DFT results

r²SCAN predicts that a defect pair of B at a substitutional site and Pt at a substitutional site in silicon (Si) (charge -1, Cs symmetry, local vibrational mode: the highest of 3, mainly a stretch of Si-B) has a harmonic wavenumber of 688 cm-1, a harmonic wavenumber (64-site cell, one k-point) of 712 cm-1, a harmonic wavenumber (¹⁰B in place of ¹¹B at the defect's B) of 716 cm-1 and a harmonic wavenumber (³⁰Si in place of ²⁸Si at a Si 2.01 Å from the defect's B) of 684 cm-1. RPBE//rev-vdW-DF2 predicts that decomposition of adsorbed Al(CH3)Cl2 to adsorbed AlCl2 and adsorbed CH3 on the Mo(110) surface (remark: no saddle, as the path falls straight to the products; a reactant or product has no intact minimum; further bonds break past the saddle) has an energy of the proposed path's top relative to the gas-phase reactant of -0.43 eV. r2SCAN on r2SCAN+rVV10 geometries gives a surface Ru atom (bonded to H, 6 Al and 4 Ru, and to P of the adsorbate; 0.1 Å above the adsorbate-free surface's top heavy atom; one of 2 alike) beside reacted PH3 (split into HP (on Ru) and 2 × H (on Ru)) on pristine RuAl(110) (at a coverage of 1.00/nm²) (remark: other products may be lower) a Bader charge of Ru (ground state) of -1.40 e and a Bader charge of Ru (with the core hole, counting its charge) of -1.34 e. rev-vdW-DF2 gives tBuOH adsorbed on bare W(110) (adsorbed without dissociation, 0.88/nm²) a shortest bond from adsorbate O to surface W of 2.23 Å. HSE gives In on Al's site in zinc-blende AlAs (space group F-43m) (with the pure elements as reservoirs) (remark: not checked against measurements) a formation energy with Fermi level in mid gap of 0.66 eV, a most stable charge with Fermi level in mid gap of 0.00 e and a formation energy with Fermi level at valence band top (charge 0) of 0.66 eV. r²SCAN gives an O atom (bonded to 1 In, 1 Ga and 2 Zn; 2.96 Å from the defect) at an O vacancy holding two H (charge 0; as two H on metals; the missing O was bonded to 2 In, 1 Ga and 1 Zn; nearest metals Ga at 1.7 Å, Zn at 2.0 Å, In at 2.2 Å, In at 2.6 Å and Zn at 3.3 Å) in a-InGaZnO4 (cooling rate 3 K/ps) (remark: not checked against measurements; a learned potential made the glass; with the core hole its sign may differ) an initial-state O 1s binding-energy shift (relative to its element's mean in the defect-free film) of 0.21 eV and an initial-state O 1s binding-energy shift (relative to the same atom without the defect) of 0.23 eV. transition-state theory on HSE06-D3(BJ)//r2SCAN+rVV10 gives RuO4 adsorbed on a full inhibitor layer of benzenethiol (bound by PhSH + NH2* → C6H5S* + NH3; 3.4 per nm²), less one molecule per cell, on amorphous Si3N4 film surface with NH2 and NH site densities of 4.3 and 4.3 nm⁻², respectively (cell footprint 1.16 nm²) (remark: not checked against measurements; one patch of a glass that a learned potential made; the slab has a lower form; with estimated vibrations) a Arrhenius activation energy of molecular desorption (250 °C) of 0.44 eV, a log10 of the rate constant of molecular desorption in s⁻¹ (150 °C) of 10.2, a log10 of the rate constant of molecular desorption in s⁻¹ (250 °C) of 11.2 and a log10 of the rate constant of molecular desorption in s⁻¹ (350 °C) of 11.9. ωB97X-D3(BJ) predicts that gaseous Co2(CO)8⁺ (doublet, rearranged, cation of: dicobalt octacarbonyl) has a least positive Hirshfeld charge on one Co atom of -0.04 e, a most positive Hirshfeld charge on one Co atom of 0.03 e, a lowest Hirshfeld spin population on one Co atom of -0.12 and a highest Hirshfeld spin population on one Co atom of 1.18.